Computed values

r²SCAN gives Zr<sub>3</sub>Ni<sub>2</sub>Ge<sub>4</sub> [#12] a shear modulus of 59.7 GPa, a Young's modulus of 157 GPa, a Poisson ratio of 0.32, a density of 7.65 g/cm³, a hydrostatic bulk modulus of 142 GPa and a universal anisotropy index of 1.1. r²SCAN gives Ba<sub>2</sub>PdOsO<sub>6</sub> [#12] a states at the Fermi level of 0.059 per eV per atom. HSE gives LiCdPaS4 [Imma] a computed band gap of 2.4 eV. r²SCAN predicts that Ca<sub>2</sub>Rh<sub>3</sub>IrAs<sub>4</sub> [#115] has a permittivity at 633 nm (ε1) of -6.0 and a permittivity at 633 nm (ε2) of 14. r²SCAN gives YNiIr<sub>2</sub>B<sub>2</sub> [#65] a formation energy of -0.7 eV per atom. r²SCAN gives the 193Ir Mössbauer spectrum of Mn2Ir [Pnma] an isomer shift against Ir metal (Ir) of 0.72 mm/s. r2SCAN+rVV10 predicts that Cs<sub>2</sub>CaGeBr<sub>6</sub> [#225] has an electrons per atom (filled shells, Cs 5p) of 6.0, a band centre from the valence band top (filled shells, Cs 5p) of -7.17 eV, an electrons per atom (filled shells, Ge 4s) of 2.0, a band centre from the valence band top (filled shells, Ge 4s) of -5.71 eV, an electrons per atom (filled shells, Ge 4p) of 1.6 and an electrons per atom (filled shells, Br 4p) of 5.6. r2SCAN+rVV10 gives RbLiSr2Br6 [R3] a nearest neighbours (Li–Br) of 2.80 Å, a nearest neighbours (Sr–Br) of 2.99 Å and a nearest neighbours (Rb–Br) of 3.26 Å. r²SCAN gives La2Ni8Sb [Amm2] a formation energy of -0.3 eV per atom. r2SCAN+rVV10 gives Ba(SeH)I [#12] a quadrupole coupling size (I) of 59.8 MHz and a highest NQR line (I) of 16.1 MHz. r2SCAN+rVV10 gives KAuSe<sub>2</sub> [#127] an electrons per atom (filled shells, K 3p) of 6.0, a band centre from the valence band top (filled shells, K 3p) of -13.48 eV, an electrons per atom (filled shells, Au 5d) of 9.2, a band centre from the valence band top (filled shells, Au 5d) of -4.38 eV, an electrons per atom (filled shells, Se 4p) of 4.7 and a band centre from the valence band top (filled shells, Se 4p) of -2.17 eV. HSE gives Ca<sub>3</sub>Co<sub>3</sub>N<sub>5</sub> [#2] a computed least direct gap of 0.75 eV.